With r2SCAN+U shifted to the HSE06 gap, we obtain for Rb2MgCrF6 (I4/mmm) a RI (long-wavelength limit) of 1.47, an electronic dielectric constant of 2.16, an index of refraction at 589 nm of 1.48, a long-wavelength birefringence of 0.005, a Δn(589 nm) of 0.004 and an Abbe's number of 100.
With r2SCAN+U shifted to the HSE06 gap, we obtain for monoclinic strontium vanadium tungsten oxide (Sr$_2$VWO$_6$) (C2/m, No. 12) a RI (long-wavelength limit) of 2.73, an electronic dielectric constant of 7.58, an index of refraction at 589 nm of 2.73, a long-wavelength birefringence of 0.814, a Δn(589 nm) of 1.525 and a lowest photon energy with direct absorption coefficient α$_{dir}$ ≥ 1 μm⁻¹ of 1.12 eV.
With r2SCAN shifted to the HSE06 gap, we obtain for rhombohedral potassium iridium oxide (K$_3$Ir$_2$O$_6$) (R-3, No. 148) a RI (long-wavelength limit) of 3.24 and an index of refraction at 589 nm of 1.80.
With r2SCAN shifted to the HSE06 gap, we obtain for NaLiCe2S4 (Imma) a RI (long-wavelength limit) of 2.12, an electronic dielectric constant of 4.47, an index of refraction at 589 nm of 2.20, a long-wavelength birefringence of 0.003, a Δn(589 nm) of 0.005 and a lowest photon energy with direct absorption coefficient α$_{dir}$ ≥ 1 μm⁻¹ of 2.65 eV.
With r2SCAN+rVV10 shifted to the HSE06 gap, we obtain for tetragonal cesium chloride (CsCl$_2$) (I4/mmm, No. 139) a RI (long-wavelength limit) of 1.87, an index of refraction at 589 nm of 2.01 and an Abbe's number of 6.2.
With r2SCAN+rVV10 shifted to the HSE06 gap, we obtain for triclinic PdAsF$_6$Br (P1, No. 1) a RI (long-wavelength limit) of 2.62 and an index of refraction at 589 nm of 1.35.
Calculations on TlCeCr2O8 (C2/m) with r2SCAN+U shifted to the HSE06 gap yield a RI (long-wavelength limit) of 1.95, an electronic dielectric constant of 3.79, an index of refraction at 589 nm of 2.01, a long-wavelength birefringence of 0.075, a Δn(589 nm) of 0.079 and a lowest photon energy with direct absorption coefficient α$_{dir}$ ≥ 1 μm⁻¹ of 4.54 eV.
With r2SCAN shifted to the HSE06 gap, we obtain for tetragonal Ce$_5$Li$_5$Si$_4$N$_{12}$ (P-4b2, No. 117) a RI (long-wavelength limit) of 2.27, an electronic dielectric constant of 5.16, an index of refraction at 589 nm of 2.43, a long-wavelength birefringence of 0.039, a Δn(589 nm) of 0.068 and a lowest photon energy with direct absorption coefficient α$_{dir}$ ≥ 1 μm⁻¹ of 2.38 eV.
Calculations on monoclinic lithium cerium neptunium sulfide (Li$_3$CeNp$_2$S$_6$) (C2/m, No. 12) with r2SCAN shifted to the HSE06 gap yield a RI (long-wavelength limit) of 2.49, an electronic dielectric constant of 6.25, an index of refraction at 589 nm of 2.96, a long-wavelength birefringence of 0.378, a Δn(589 nm) of 0.913 and a lowest photon energy with direct absorption coefficient α$_{dir}$ ≥ 1 μm⁻¹ of 2.13 eV.